| Compound | Space group | System | Theory | Remark | Result |
|---|---|---|---|---|---|
| bixbyite In2O3 | Ia-3 | vacancy of In next to interstitial H | DFT-HSE06 | the host may rearrange around v_In–H_i(+2); shallow levels aren't counted | highest thermodynamically stable charge state 2 e |
| Ag2CdSnS4 | Pc | - | r2SCAN+rVV10 | - | cell volume per atom 24 Å³/atom |
| diamond cubic Si | Fd-3m, #227 | B–C defect pair (B_Si–C_Si) | DFT-HSE06 | - | net spin magnetic moment ms at defect charge -1 0 μB |
| Heusler UAu2In | - | (100) slab, terminated by a half-occupied layer of Au over UIn | DFT-r2SCAN | - | scalar surface stress ½ Tr f (positive if tensile) 0.2 N/m |
| Cu2FeSnS4 | I-42m | (101) surface, ending in half a plane of Sn over S, from the bulk band edges | DFT-HSE06 | - | ionization energy 5.9 eV |
| ordered InSb0.5As0.5 | P-4m2, #115 | dilute solid solution of platinum | r2SCAN+rVV10 | it replaces Sb | enthalpy of dissolution per solute atom at saturation 2.26 eV; volume difference relative to the pure host -17.1 Å³ per solute atom |
| ZrS3 | Cmcm, #63 | - | r2SCAN+rVV10 | - | energy per unit area required to peel a layer from the bulk 17.3 meV Å⁻²; exfoliation energy E_exf 40 meV atom⁻¹; exfoliation energy for a more favorable stacking order 20.3 meV Å⁻²; single-layer ionization energy (IE) 6.31 eV |
| HfO2 | Pca2_1, #29 | La–La defect pair (La_Hf–La_Hf) | DFT-r2SCAN | - | binding energy Eb (positive means attraction) for (La_Hf–La_Hf) (q = 0) from La_Hf (q = 0) + La_Hf (q = 0) 0.01 eV; binding energy Eb (positive means attraction) for (La_Hf–La_Hf) (q = -2) from La_Hf (q = -1) + La_Hf (q = -1) -0.10 eV |
| beta-MnTe2O5 | - | - | r2SCAN+U | - | net magnetic moment μ 0.0 μB per atom |
| YGa2 | P6/mmm, #191 | (10-11) slab, terminated by Ga over Y | DFT-r2SCAN | - | scalar surface stress ½ Tr f (positive if tensile) 1.0 N/m |
| zinc-blende GaAs | - | As–Si defect pair (As_Ga–Si_Ga) | DFT-HSE06 | - | binding energy Eb (positive means attraction) for p-type limit, EF = Ev -0.56 eV; binding energy Eb (positive means attraction) for EF = Ev + Eg/2 -0.06 eV; binding energy Eb (positive means attraction) for n-type limit, EF = Ec 0.12 eV; binding energy Eb (positive means attraction) for neutral defects 0.12 eV |
| Zn3TeSe2 | Cc, #9 | Fe-on-Zn substitution (Fe_Zn), site 4a at 0.03 0.41 0.02 | r2SCAN+rVV10 with HSE06 band edges | - | number of unpaired electrons (q = +1) 5; number of unpaired electrons (q = 0) 4; number of unpaired electrons (q = -1) 3 |
| BaZnTe2O7 | Ama2 | neutral Ba vacancy, Ba-rich | DFT-r2SCAN | - | E_form 11.0 eV |
| CuInGeSe4 | I-4, #82 | Mg-on-Cu substitution (Mg_Cu) | r2SCAN+rVV10 with HSE06 band edges | - | spectral width of the emission at T = 300 K (h⁺ capture, initial q = -1) 0.37 eV |
| 4H-SiC | P63mc | Y on C's site, site 2a at 0 0 0.19 | r2SCAN with HSE06 band edges | further charges may be stable | (3+/2+) CTL above the VBM 1.28 eV; (3+/2+) CTL below the CBM 1.87 eV; (2+/+) CTL above the VBM 2.09 eV; (2+/+) CTL below the CBM 1.05 eV; (+/-) CTL above the VBM 2.62 eV; (+/-) CTL below the CBM 0.52 eV |
| diopside (CaMgSi2O6) | C2/c | (110) surface, ending in O (out of SiO2) over SiO (out of SiO2) and O, from the bulk band edges | DFT-HSE06 | - | ionization energy 9.4 eV |